Computed values

crystal & space group & system & theory & result \\
\hline
SiAs$_4$Se$_8$ & P1 & (010) facet & r²SCAN+rVV10 & surface energy 0.1 J/m2 \\
Zr$_4$PSe$_5$ & C2/m & - & r²SCAN+rVV10 & formation energy -1.5 eV/atom \\
Sc$_4$ZnS$_2$ & Cmcm & - & r2SCAN & elongation of the equilibrium shape 1.16; flatness of the equilibrium shape 1.017; share of the equilibrium shape on its main form of face 54 %; mean surface energy of the equilibrium shape 1.07 J/m²; formation energy of a 5 nm particle -1.163 eV per atom; sphericity of the equilibrium shape 0.90 \\
CuSbTe & C2/m & - & optB86b-vdW & density 6.26 g/cm³; energy above competing phases 127 meV/atom; states at Fermi level 0.16 per eV per atom \\
Zn2SiO4 & R-3 & - & HSE06 & magnetic moment 0.0 μB/atom \\
TiSn9O20 & C2/m & - & HSE06 with spin-orbit coupling where it matters, at 300 K & density-of-states mass of the electrons in HSE06 0.27 mₑ \\
Cr$_{15}$Ta$_{16}$WO$_{88}$ & R3m & - & r²SCAN+rVV10 & magnetic moment 0.0 μB/atom \\
SrSi2O5 & P-1 & - & r²SCAN+rVV10 & shear modulus 79 GPa; Young's modulus 199 GPa \\